Computed values

Task: estimate the r²SCAN result for Ag₂Lu (No. 139).
Answer: formation energy -0.31 eV/atom

Task: estimate the GGA-PBE result for Sc2NiSi2 (C2/m).
Answer: formation energy -0.87 eV/atom

Task: estimate the r²SCAN result for Ni₂ScLu (No. 59).
Answer: formation energy -0.44 eV/atom

Task: estimate the r2SCAN+U result for CrCs₂F₄ (No. 123).
Answer: formation energy -2.88 eV/atom

Task: estimate the r²SCAN result for OsNiRe (No. 11).
Answer: formation energy -0.07 eV/atom

Q: What does GGA-PBEsol give for SnLa₂Ge₂ (No. 127)?
A: The formation energy is -0.84 eV/atom.

Task: estimate the r2SCAN+rVV10 result for BiLaNa₂Te₄ (No. 12).
Answer: formation energy -1.14 eV/atom

Task: estimate the r²SCAN result for NaBiO₃ (sodium metabismuthate) (No. 227).
Answer: formation energy -1.21 eV/atom